monoclinic AlGaSbP (space group Cm) | PBE (remark: doubtful: it includes the strain energy of another functional's geometry) | enthalpy of mixing ΔH<sub>mix</sub> from the Cm end members GaAlP<sub>2</sub> and GaAlSb<sub>2</sub> 59.18 meV/atom